An N atom (in C12H33N4Zr; bonded to 2 C and Zr; one of 3 alike) of reacted Zr(NEtMe)4 (turned into C12H33N4Zr (with H from the slab, on O)) on (0001) face of low quartz (α-SiO$_{2}$), terminated by geminal silanols at 9.7 per nm² (surface concentration Γ = 0.70 nm⁻²) was studied in r²SCAN+rVV10 (remark: other products may be lower), where its shortest N–C bond equals 1.45 angstrom, its length of the longest nitrogen–carbon bond equals 1.46 angstrom, its d(N–Zr) equals 2.05 angstrom and its vertical position with respect to the top non-H surface atom prior to adsorption equals 2.7 angstrom.
Within r²SCAN+rVV10, an N atom (bonded to 2 C and Si, and to Zn of the surface) of intact adsorbed SiH3(NMe2) on bare amorphous InGaZnO4 (coverage 0.86 per nm²) (remark: one small patch, and a learned potential made the glass; at best metastable, as a reacted form is lower) is found to have a shortest N–C bond of 1.47 angstrom, a length of the longest nitrogen–carbon bond of 1.48 angstrom, a d(N–Si) of 1.93 angstrom, an adsorbate–surface N–Zn bond length of 2.00 angstrom and a vertical position with respect to the top non-H surface atom prior to adsorption of 0.4 angstrom.
An N atom (bonded to 2 C and Zr, and to Mo of the surface) of intact adsorbed Zr(NMe2)4 on O(2×1)/Mo(110) with threefold-hollow adsorption at θ_O = 0.5 (surface concentration Γ = 0.89 nm⁻²) was studied in r²SCAN+rVV10 (remark: partly dissociated, with a bond stretched by over 18%), where its shortest N–C bond equals 1.47 angstrom, its length of the longest nitrogen–carbon bond equals 1.48 angstrom, its d(N–Zr) equals 2.28 angstrom, its adsorbate–surface N–Mo bond length equals 2.29 angstrom and its vertical position with respect to the top non-H surface atom prior to adsorption equals 1.3 angstrom.
An N atom (in C4H12HfN2; bonded to 2 C and Hf, and to Hf of the surface) of the adsorbed product of the step O-H* + O-Hf(NMe2)3* → (O)2Hf(NMe2)2* + HNMe2 (earlier: Hf(NMe2)4 binds at O-H and loses NMe2 as HNMe2) on hydroxylated m-HfO$_{2}$($\bar{1}$11) with terminal and bridging OH coverages of 2.3 and 2.3 nm⁻² (surface concentration Γ = 0.76 nm⁻²) was studied in r²SCAN+rVV10 (remark: the product may have lower forms), where its shortest N–C bond equals 1.46 angstrom, its length of the longest nitrogen–carbon bond equals 1.47 angstrom, its d(N–Hf) equals 2.24 angstrom, its adsorbate–surface N–Hf bond length equals 2.32 angstrom and its vertical position with respect to the top non-H surface atom prior to adsorption equals 0.7 angstrom.